diffusion of Zr atoms along the Σ5 (310) symmetric tilt grain boundary ([001] tilt axis) in bcc Mo / DFT (PBEsol) (remark: the same calculation in r2SCAN missed its lab check) / migration barrier of the pair of substitutional Zr and a vacancy on Mo sites (along [001]) 2.53 eV / migration barrier of the pair of substitutional Zr and a vacancy on Mo sites (along [1-30]) 2.70 eV